Computed values

compound & symmetry & case & method & remark & result \\
\hline
NbO$_8$TiW$_2$ & - & (010) slab, around 10 Å in thickness, indices relative to the ordered structure's axes & HSE06 & - & electron work function 4.86 eV \\
Ti5TaIr2 & P-4m2 & Ni substituting for Ir, 1 in 8 & r2SCAN & - & unit-cell parameter a 5.008 Å; length of lattice vector c 5.016 Å; avg. dopant–NN distance (12 neighbors) 2.795 Å; relative change in volume per atom -0.501 % \\
low-cristobalite AlO$_4$P(110) surface & - & thickness t = 5.1 Å & r2SCAN & - & film thickness t from the outermost nuclear positions 2.249 Å \\
AsGePZn(010) surface & #9 & thickness t = 11.8 Å & PET-MAD-S 1.6 (machine-learned potential) & - & surface energy γ 0.78 J/m² \\
S$_3$W & #221 & - & r2SCAN & - & polycrystalline longitudinal sound velocity 5.947 km/s; transverse elastic wave velocity in the polycrystal 3.133 km/s; θ$_D$ from the mean sound velocity 355.2 K \\
MnFeSi2 & P21 & (100) surface, 13.3 Å film & HSE06 & - & net magnetization 1.13 μ_B/atom \\
BeSe$_3$Te$_2$Zn$_4$(100) surface & #44 & thickness t = 8.1 Å & MS-PBEl & doubtful: it includes the strain energy of another functional's geometry & surface energy γ 0.23 J/m² \\
InSbS & C2/m & - & LDA & - & lowest zone-center optical phonon frequency (negative if imaginary) 48.44 cm^-1 \\